DFT results

We ran PBEsol on FeCoPd₄Ni₁₀ (space group C2/m, monoclinic) and found that its B0 is 212 GPa.
We ran PET-OMat-S+D3(BJ) (machine-learned potential) on Li₂SiTeSe₂ (space group Cmc2₁, orthorhombic) and found that its B0 is 32 GPa.
We ran PET-OMAD-S (machine-learned potential) on RbKAuBr4 (space group Pmmm) and found that its B0 is 12 GPa.
When Zr₂VAuN (space group P4/mmm, tetragonal) is calculated with PBEsol, the B0 is 191 GPa.
When Rb2CaZn2SeS3 (space group Cm) is calculated with SevenNet-0 (machine-learned potential), the B0 is 27 GPa.
When Ca₂LaYAg₂Te₆ (space group C2/m, monoclinic) is calculated with r2SCAN, the B0 is 38 GPa.
When Pd2NiGe4 (space group R-3m) is calculated with PBEsol, the B0 is 129 GPa.
We ran PET-OMat-S (machine-learned potential) on Ta₅NbMo₆ (space group Immm, orthorhombic) and found that its B0 is 220 GPa.
When Ba₆Sr₂Pd (space group Fm3̄m, cubic) is calculated with PBEsol, the B0 is 11 GPa.
We ran PBEsol on SrMgZnGa₂ (space group I4̄m2, tetragonal) and found that its B0 is 51 GPa.
We ran SevenNet-0 (machine-learned potential) on Sr₄Ca₂SSe₃Te₂ (space group C2/m, monoclinic) and found that its B0 is 39 GPa.
We ran r2SCAN on Cu₃AgBi₂O₆ (space group P2₁/c, monoclinic) and found that its B0 is 104 GPa.